Cs4SnF6 (space group Imm2, no. 44) was studied in r2SCAN+rVV10, where its mass density equals 4.48 g/cm^3, its ΔE vs. competing phases equals 57 meV/atom and its cohesive energy per atom equals 3.87 eV atom⁻¹. Within r2SCAN meta-GGA, SrCu3O4 (space group Pm-3n, no. 223) is found to have a mass density of 6.24 g/cm^3, a ΔE vs. competing phases of 63 meV/atom and a cohesive energy per atom of 4.39 eV atom⁻¹.